DFT results

According to PET-OMat-S (machine-learned potential), HfCo6Ga5 (space group Cmmm) has a formation energy per atom of -0.33 eV per atom.
At the SevenNet-l3i5 (machine-learned potential) level, intermetallic Ta3V5Mo4Os4 (space group P-43m) shows a formation energy per atom of -0.38 eV per atom.